Relaxed structures from a DFT study of the Ga vacancy at the Ga core of the Lomer edge dislocation in GaP (F-43m)

They can include metastable forms and reference structures, such as a clean host or a free molecule. Learned potentials proposed many of the starting structures, and made any amorphous part.

The defect in the dipole's cell (Ga279P280, charge -2, net moment 0.9 μB), relaxed in r2SCAN:
559
Lattice="19.1433 -19.3605 -1.9294 19.1434 19.3605 1.9258 0 0 15.4207" pbc="T T T"
Ga 19.165 -17.301 -0.004
P 21.184 -15.916 -0.003
P 17.38 -15.848 -0.006
Ga 19.664 -11.756 -0.008
Ga 23.493 -11.805 -0.002
Ga 15.913 -11.686 -0.008
Ga 12.144 -11.529 -0.009
P 25.486 -10.462 0.001
P 21.598 -10.377 -0.004
P 10.204 -10.273 -0.009
P 14.078 -10.28 -0.008
P 17.814 -10.33 -0.015
Ga 8.315 -6.405 -0.022
Ga 12.132 -6.43 -0.011
Ga 15.86 -6.295 -0.026
Ga 19.6 -6.215 -0.004
Ga 23.463 -6.201 -0.002
Ga 27.389 -6.147 0.001
Ga 31.307 -6.148 0.002
P 10.236 -5.149 -0.017
P 6.48 -5.012 -0.012
P 13.935 -4.997 -0.036
P 17.654 -4.837 -0.004
P 21.473 -4.822 -0.003
P 25.368 -4.777 -0.001
P 33.333 -4.776 -0.002
P 29.35 -4.706 0
Ga 8.985 -1.164 0.024
Ga 5.317 -0.782 0.005
Ga 15.098 -0.781 0.009
Ga 1.462 -0.71 0.001
Ga 18.956 -0.709 0
Ga 22.845 -0.67 -0.001
Ga 35.853 -0.668 -0.005
Ga 26.763 -0.604 -0.004
Ga 31.92 -0.598 -0.004
Ga 11.394 -1.11 0.055
P 18.784 -18.645 1.925
Ga 17.603 -14.502 1.923
Ga 21.396 -14.548 1.925
P 23.405 -13.201 1.928
P 19.553 -13.12 1.922
P 15.838 -13.008 1.919
Ga 10.208 -8.979 1.914
Ga 14.074 -8.984 1.915
Ga 17.822 -8.992 1.913
Ga 21.608 -8.988 1.925
Ga 25.485 -9.029 1.929
Ga 29.35 -9.032 1.932
P 8.284 -7.699 1.907
P 12.145 -7.718 1.912
P 15.938 -7.619 1.903
P 19.691 -7.588 1.923
P 23.537 -7.609 1.927
P 27.411 -7.582 1.929
Ga 10.215 -3.879 1.918
Ga 6.574 -3.713 1.924
Ga 13.851 -3.713 1.911
Ga 17.482 -3.48 1.926
Ga 21.305 -3.445 1.926
Ga 25.248 -3.371 1.927
Ga 33.45 -3.37 1.926
Ga 29.344 -3.255 1.928
P 8.455 -2.431 1.931
P 11.97 -2.427 1.914
P 4.918 -2.126 1.929
P 15.504 -2.126 1.93
P 19.296 -2.062 1.926
P 23.164 -2.036 1.927
P 35.542 -2.034 1.923
P 27.172 -1.937 1.924
P 31.526 -1.936 1.925
Ga 7.861 1.847 1.938
Ga 3.885 2.021 1.93
Ga 16.528 2.025 1.935
Ga 20.388 2.066 1.928
Ga 24.135 2.13 1.923
Ga 34.551 2.123 1.922
Ga 27.689 2.542 1.923
Ga 30.996 2.542 1.919
P 10.206 2.996 1.942
P 5.992 3.337 1.933
P 14.424 3.344 1.946
P 18.372 3.446 1.932
P 22.171 3.523 1.925
P 25.749 3.759 1.92
P 32.94 3.754 1.919
P 29.343 4.094 1.919
Ga 8.267 7.427 1.936
Ga 12.145 7.425 1.938
Ga 16.059 7.55 1.935
Ga 19.889 7.604 1.925
Ga 23.653 7.694 1.917
Ga 27.408 7.833 1.918
P 10.207 8.88 1.934
P 14.07 8.896 1.935
P 17.954 8.981 1.929
P 21.74 9.032 1.921
P 25.491 9.108 1.908
Ga 19.961 13.144 1.927
Ga 23.698 13.059 1.917
Ga 16.094 13.159 1.929
P 18.087 14.537 1.927
P 21.909 14.524 1.924
Ga 12.553 1.865 1.961
Ga 19.665 -11.756 3.85
Ga 15.915 -11.686 3.844
Ga 12.144 -11.529 3.843
P 10.202 -10.274 3.837
P 14.079 -10.282 3.837
P 17.816 -10.332 3.844
Ga 8.301 -6.422 3.843
Ga 12.127 -6.432 3.839
Ga 15.878 -6.317 3.84
P 10.217 -5.17 3.833
P 13.956 -5.032 3.829
Ga 11.415 -1.169 3.819
P 30.46 1.271 3.848
Ga 25.648 5.073 3.849
Ga 33.041 5.071 3.846
Ga 29.344 5.337 3.846
P 23.719 6.372 3.849
P 27.411 6.553 3.845
P 31.278 6.551 3.844
Ga 25.498 10.392 3.841
P 23.621 11.742 3.847
Ga 19.168 -17.301 3.853
P 21.188 -15.918 3.853
P 17.383 -15.848 3.852
Ga 23.494 -11.804 3.857
P 25.488 -10.463 3.857
P 21.599 -10.376 3.856
Ga 19.605 -6.218 3.852
Ga 23.466 -6.202 3.854
Ga 27.39 -6.147 3.857
Ga 31.306 -6.147 3.858
P 6.469 -5.023 3.851
P 17.66 -4.843 3.851
P 21.477 -4.824 3.854
P 25.37 -4.777 3.855
P 33.332 -4.776 3.854
P 29.35 -4.704 3.857
Ga 8.996 -1.18 3.851
Ga 5.319 -0.786 3.856
Ga 15.106 -0.788 3.86
Ga 1.461 -0.71 3.856
Ga 18.961 -0.711 3.855
Ga 22.848 -0.67 3.855
Ga 35.852 -0.668 3.851
Ga 26.763 -0.604 3.852
Ga 31.919 -0.598 3.853
P 7.428 0.519 3.859
P 12.994 0.52 3.873
P 3.521 0.672 3.857
P 16.897 0.675 3.859
P 20.776 0.721 3.856
P 24.639 0.817 3.851
P 34.053 0.808 3.85
P 28.224 1.269 3.851
Ga 10.206 4.471 3.863
Ga 6.154 4.724 3.861
Ga 14.255 4.724 3.875
Ga 18.158 4.807 3.864
Ga 21.952 4.872 3.853
P 8.247 5.975 3.863
P 12.164 5.976 3.867
P 16.149 6.156 3.87
P 19.997 6.245 3.858
Ga 14.071 10.329 3.863
Ga 17.946 10.369 3.859
Ga 21.736 10.37 3.851
P 12.147 11.777 3.861
P 16.02 11.753 3.858
P 19.866 11.772 3.855
Ga 18.257 15.914 3.855
Ga 22.085 15.88 3.854
P 20.27 17.299 3.854
P 12.144 -7.748 5.743
P 11.99 -2.466 5.721
P 18.796 -18.648 5.781
Ga 17.602 -14.498 5.779
Ga 21.398 -14.549 5.781
P 23.408 -13.204 5.784
P 19.555 -13.12 5.779
P 15.837 -13.003 5.775
Ga 10.204 -8.992 5.764
Ga 14.078 -8.996 5.764
Ga 17.821 -8.994 5.775
Ga 21.603 -8.984 5.784
Ga 25.483 -9.028 5.785
Ga 29.349 -9.03 5.787
P 8.294 -7.694 5.782
P 15.938 -7.627 5.771
P 19.683 -7.583 5.784
P 23.533 -7.607 5.784
P 27.408 -7.582 5.785
Ga 10.221 -3.914 5.771
Ga 6.586 -3.717 5.781
Ga 13.883 -3.749 5.771
Ga 17.481 -3.486 5.78
Ga 21.3 -3.444 5.781
Ga 25.244 -3.37 5.783
Ga 33.453 -3.37 5.781
Ga 29.344 -3.255 5.786
P 8.475 -2.441 5.774
P 4.932 -2.125 5.785
P 15.507 -2.132 5.781
P 19.291 -2.062 5.783
P 23.159 -2.035 5.784
P 35.547 -2.034 5.78
P 27.169 -1.937 5.781
P 31.528 -1.935 5.781
Ga 7.868 1.842 5.782
Ga 12.535 1.848 5.788
Ga 3.89 2.018 5.784
Ga 16.517 2.005 5.794
Ga 20.382 2.062 5.786
Ga 24.132 2.13 5.779
Ga 34.553 2.124 5.777
Ga 27.689 2.543 5.778
Ga 30.995 2.543 5.775
P 10.206 2.994 5.792
P 5.998 3.333 5.788
P 14.409 3.323 5.808
P 18.36 3.436 5.793
P 22.165 3.521 5.782
P 25.747 3.759 5.778
P 32.94 3.755 5.775
P 29.342 4.095 5.775
Ga 8.269 7.425 5.789
Ga 12.144 7.423 5.793
Ga 16.055 7.547 5.801
Ga 19.89 7.609 5.787
Ga 23.651 7.694 5.779
Ga 27.406 7.833 5.77
P 10.207 8.879 5.791
P 14.069 8.894 5.793
P 17.951 8.98 5.792
P 21.741 9.036 5.784
P 25.489 9.107 5.776
Ga 19.958 13.144 5.783
Ga 23.69 13.053 5.779
Ga 16.092 13.159 5.786
P 18.084 14.537 5.784
P 21.904 14.522 5.782
Ga 11.339 -1.014 7.388
Ga 12.13 -6.455 7.649
Ga 19.172 -17.299 7.707
P 21.193 -15.918 7.708
P 17.385 -15.848 7.706
Ga 19.664 -11.757 7.707
Ga 23.493 -11.803 7.71
Ga 15.91 -11.681 7.703
Ga 12.145 -11.527 7.701
P 25.487 -10.464 7.712
P 21.598 -10.377 7.709
P 10.208 -10.267 7.701
P 14.075 -10.274 7.7
P 17.816 -10.333 7.704
Ga 8.347 -6.395 7.712
Ga 15.853 -6.309 7.702
Ga 19.583 -6.208 7.714
Ga 23.454 -6.198 7.712
Ga 27.385 -6.146 7.713
Ga 31.308 -6.147 7.713
P 10.262 -5.142 7.717
P 6.517 -5 7.724
P 13.932 -5.03 7.701
P 17.626 -4.834 7.715
P 21.457 -4.819 7.711
P 25.359 -4.776 7.712
P 33.337 -4.775 7.71
P 29.348 -4.708 7.711
Ga 8.965 -1.206 7.706
Ga 5.342 -0.78 7.71
Ga 15.087 -0.826 7.726
Ga 1.478 -0.708 7.711
Ga 18.932 -0.713 7.713
Ga 22.831 -0.669 7.71
Ga 35.862 -0.667 7.707
Ga 26.755 -0.601 7.707
Ga 31.925 -0.597 7.709
P 7.443 0.526 7.72
P 3.538 0.67 7.714
P 16.866 0.655 7.726
P 20.755 0.713 7.715
P 24.628 0.813 7.708
P 34.06 0.807 7.706
P 28.222 1.268 7.706
P 30.46 1.269 7.703
Ga 10.206 4.474 7.714
Ga 6.158 4.72 7.715
Ga 14.234 4.695 7.745
Ga 18.15 4.806 7.719
Ga 21.947 4.87 7.709
Ga 25.65 5.077 7.705
Ga 33.041 5.073 7.702
Ga 29.345 5.339 7.702
P 8.247 5.974 7.717
P 12.16 5.973 7.723
P 16.131 6.139 7.731
P 19.991 6.242 7.713
P 23.716 6.369 7.706
P 27.414 6.558 7.702
P 31.278 6.554 7.699
Ga 14.071 10.331 7.718
Ga 17.952 10.376 7.716
Ga 21.745 10.378 7.714
Ga 25.507 10.399 7.707
P 12.148 11.778 7.716
P 16.022 11.755 7.715
P 19.874 11.778 7.714
P 23.633 11.751 7.717
Ga 18.264 15.916 7.71
Ga 22.097 15.883 7.709
P 20.278 17.299 7.71
P 13.001 0.5 7.755
P 18.808 -18.65 9.633
Ga 17.602 -14.498 9.633
Ga 21.397 -14.549 9.635
P 23.407 -13.202 9.637
P 19.554 -13.121 9.634
P 15.836 -13.004 9.63
Ga 10.223 -8.976 9.627
Ga 14.062 -8.979 9.627
Ga 17.816 -8.991 9.633
Ga 21.602 -8.985 9.637
Ga 25.482 -9.028 9.639
Ga 29.348 -9.03 9.642
P 8.3 -7.695 9.63
P 12.146 -7.702 9.622
P 15.932 -7.622 9.629
P 19.682 -7.586 9.635
P 23.531 -7.608 9.637
P 27.407 -7.582 9.64
Ga 10.784 -3.774 9.579
Ga 6.805 -3.68 9.639
Ga 13.311 -3.693 9.568
Ga 17.28 -3.479 9.636
Ga 21.223 -3.441 9.636
Ga 25.214 -3.368 9.637
Ga 33.467 -3.368 9.636
Ga 29.339 -3.254 9.639
P 15.157 -2.2 9.639
P 5.079 -2.134 9.639
P 19.151 -2.079 9.636
P 23.103 -2.039 9.638
P 35.575 -2.035 9.634
P 27.145 -1.937 9.635
P 31.538 -1.935 9.636
Ga 7.885 1.853 9.644
Ga 3.898 2.021 9.64
Ga 16.501 2.009 9.647
Ga 20.372 2.064 9.638
Ga 24.128 2.131 9.634
Ga 34.554 2.125 9.632
Ga 27.688 2.543 9.633
Ga 30.995 2.543 9.629
P 10.191 3.002 9.649
P 6.006 3.331 9.646
P 18.349 3.436 9.644
P 22.159 3.519 9.635
P 25.746 3.759 9.632
P 32.94 3.755 9.629
P 29.342 4.095 9.629
Ga 8.269 7.425 9.644
Ga 12.14 7.425 9.649
Ga 16.057 7.552 9.647
Ga 19.888 7.607 9.639
Ga 23.652 7.692 9.635
Ga 27.413 7.837 9.63
P 10.206 8.88 9.645
P 14.067 8.895 9.646
P 17.953 8.983 9.641
P 21.74 9.032 9.637
P 25.49 9.102 9.633
Ga 23.725 13.074 9.647
Ga 16.1 13.163 9.642
Ga 19.977 13.152 9.642
P 18.1 14.54 9.64
P 21.932 14.531 9.641
P 8.819 -2.476 9.651
Ga 12.458 1.802 9.683
P 14.366 3.28 9.681
Ga 8.369 -6.367 11.529
Ga 15.827 -6.279 11.538
P 10.293 -5.098 11.498
P 6.517 -5.001 11.546
P 13.898 -4.983 11.498
Ga 19.171 -17.301 11.561
P 21.192 -15.921 11.56
P 17.385 -15.849 11.559
Ga 19.664 -11.757 11.562
Ga 23.493 -11.804 11.565
Ga 15.909 -11.682 11.557
Ga 12.145 -11.529 11.557
P 25.486 -10.463 11.566
P 21.597 -10.377 11.563
P 10.209 -10.267 11.554
P 14.074 -10.274 11.554
P 17.815 -10.333 11.558
Ga 12.133 -6.45 11.588
Ga 19.577 -6.207 11.556
Ga 23.451 -6.197 11.562
Ga 27.384 -6.146 11.566
Ga 31.308 -6.147 11.567
P 17.621 -4.829 11.556
P 21.452 -4.818 11.561
P 25.357 -4.775 11.564
P 33.338 -4.775 11.563
P 29.347 -4.708 11.567
P 11.523 -1.319 11.632
Ga 9.097 -1.208 11.616
Ga 5.388 -0.783 11.568
Ga 15.026 -0.818 11.562
Ga 1.496 -0.708 11.566
Ga 18.91 -0.715 11.561
Ga 22.821 -0.669 11.564
Ga 35.868 -0.667 11.561
Ga 26.751 -0.601 11.561
Ga 31.927 -0.597 11.561
P 7.538 0.515 11.575
P 16.826 0.65 11.561
P 3.573 0.666 11.564
P 20.738 0.711 11.561
P 24.62 0.813 11.56
P 34.065 0.807 11.559
P 28.222 1.267 11.56
P 30.46 1.269 11.557
Ga 10.202 4.477 11.585
Ga 6.156 4.724 11.571
Ga 14.244 4.714 11.581
Ga 18.151 4.808 11.568
Ga 21.948 4.869 11.562
Ga 25.651 5.075 11.559
Ga 33.041 5.072 11.556
Ga 29.346 5.338 11.557
P 8.246 5.977 11.573
P 12.16 5.976 11.577
P 16.139 6.15 11.571
P 19.993 6.242 11.565
P 23.716 6.367 11.561
P 27.415 6.556 11.557
P 31.279 6.554 11.555
Ga 14.071 10.331 11.572
Ga 17.952 10.375 11.567
Ga 21.744 10.373 11.563
Ga 25.512 10.398 11.56
P 23.632 11.743 11.562
P 12.148 11.778 11.57
P 16.023 11.755 11.568
P 19.876 11.777 11.565
Ga 18.301 15.919 11.566
Ga 22.186 15.89 11.565
P 20.344 17.296 11.565
P 12.841 0.434 11.656
Ga 13.822 -3.702 13.434
P 18.784 -18.646 13.489
Ga 21.397 -14.551 13.489
Ga 17.602 -14.5 13.487
P 23.407 -13.204 13.491
P 19.555 -13.123 13.487
P 15.836 -13.004 13.484
Ga 10.207 -8.987 13.486
Ga 14.075 -8.992 13.486
Ga 17.811 -8.982 13.479
Ga 21.601 -8.983 13.489
Ga 25.481 -9.028 13.493
Ga 29.349 -9.03 13.497
P 8.308 -7.676 13.459
P 12.144 -7.737 13.499
P 15.924 -7.609 13.467
P 19.68 -7.581 13.485
P 23.531 -7.606 13.49
P 27.407 -7.582 13.494
Ga 10.239 -3.895 13.464
Ga 6.597 -3.705 13.477
Ga 17.464 -3.479 13.49
Ga 21.291 -3.442 13.49
Ga 25.24 -3.369 13.491
Ga 33.455 -3.37 13.491
Ga 29.343 -3.255 13.492
P 8.497 -2.426 13.511
P 11.945 -2.338 13.521
P 4.943 -2.118 13.491
P 15.484 -2.124 13.497
P 19.277 -2.059 13.49
P 23.152 -2.035 13.491
P 35.551 -2.034 13.487
P 27.165 -1.937 13.488
P 31.53 -1.935 13.489
Ga 7.883 1.854 13.514
Ga 12.487 1.865 13.549
Ga 3.897 2.018 13.495
Ga 16.505 2.009 13.494
Ga 20.375 2.061 13.49
Ga 24.13 2.13 13.488
Ga 34.554 2.124 13.487
Ga 27.689 2.542 13.487
Ga 30.996 2.542 13.484
P 10.191 3.012 13.521
P 6.003 3.332 13.494
P 14.396 3.317 13.498
P 18.353 3.433 13.49
P 22.161 3.517 13.487
P 25.747 3.757 13.485
P 32.941 3.754 13.484
P 29.343 4.094 13.485
Ga 8.268 7.426 13.502
Ga 12.142 7.425 13.504
Ga 16.058 7.552 13.498
Ga 19.889 7.606 13.492
Ga 23.652 7.691 13.487
Ga 27.415 7.836 13.483
P 10.206 8.881 13.5
P 14.068 8.896 13.5
P 17.954 8.983 13.494
P 21.741 9.031 13.489
P 25.492 9.101 13.484
Ga 23.725 13.07 13.478
Ga 16.101 13.162 13.494
Ga 19.978 13.151 13.49
P 18.101 14.54 13.492
P 21.934 14.53 13.487
P 7.418 0.53 15.429
P 3.52 0.674 15.422
P 16.892 0.678 15.425
P 20.773 0.721 15.42
P 24.637 0.816 15.416
P 34.054 0.807 15.414
P 28.224 1.269 15.416
P 30.46 1.27 15.412
Ga 10.203 4.482 15.447
Ga 6.156 4.721 15.425
Ga 14.251 4.716 15.43
Ga 18.154 4.805 15.42
Ga 21.949 4.867 15.415
Ga 25.652 5.075 15.412
Ga 33.041 5.071 15.411
Ga 29.345 5.337 15.412
P 8.245 5.979 15.431
P 12.164 5.977 15.432
P 16.144 6.153 15.424
P 19.994 6.241 15.417
P 23.717 6.366 15.413
P 27.415 6.556 15.41
P 31.279 6.552 15.41
Ga 14.072 10.33 15.427
Ga 17.953 10.374 15.421
Ga 21.746 10.376 15.413
Ga 25.518 10.41 15.4
P 23.634 11.75 15.406
P 12.148 11.778 15.425
P 16.024 11.754 15.422
P 19.876 11.777 15.417
Ga 18.269 15.916 15.42
Ga 22.104 15.884 15.418
P 20.286 17.301 15.418
P 12.993 0.549 15.457
